| Crystal | Space group | Case | Functional | Work function [eV] |
|---|---|---|---|---|
| monoclinic Pd2AsSe | P2_1/c | (001) facet, 11.4 Å thick film | GGA-PBEsol | 4.92 |